We ran r2SCAN+rVV10 on In₂MgSe₂Te₂ [C2] (remark: without LO-TO splitting) and found that its top zone-centre optical mode is 269 cm-1.
We ran r2SCAN with spin–orbit coupling on mobile electrons in PSb₃Sn₂Zn₂ [C2] (remark: The undoped crystal's own electrons and holes change the coefficient by 10 μV/K or more up to 10¹⁹ per cm³ at 600 K and up to 10¹⁹ at 900 K, and the second set's often at heavier doping and lower temperature too. Those values hang on the gap, and on giving electrons and holes the same relaxation time. r2SCAN usually makes a gap too narrow. HSE06 gives these bands a gap of 0.55 eV) and found that its Seebeck coefficient at 600 K and a carrier concentration of 1e+18 cm⁻³ is -190 μV/K, its Seebeck coefficient at 600 K and a carrier concentration of 1e+19 cm⁻³ is -244 μV/K and its Seebeck coefficient at 600 K and a carrier concentration of 1e+20 cm⁻³ is -120 μV/K.